Computed values

otherwise clean GaP(110), reaction H2(g) + Cl* → H* + HCl(g) (exchange with a surface group; the molecule's H atom bonds to the surface group's Cl atom, and the rest of the molecule stays on the surface) at a surface Ga atom, a neighbouring P bears H, 1.25 nm² cell; rev-vdW-DF2//r²SCAN+rVV10 (remark: not checked against measurements; the saddle covers only part of the step); ETS − EIS (activation barrier from the start of the path): 0.74 eV; saddle-point energy relative to the reactant asymptote: 0.64 eV; reverse barrier (from the adsorbed state): 0.75 eV; maximum rise in energy from any state to a later one on the full reaction and desorption profile: 1.17 eV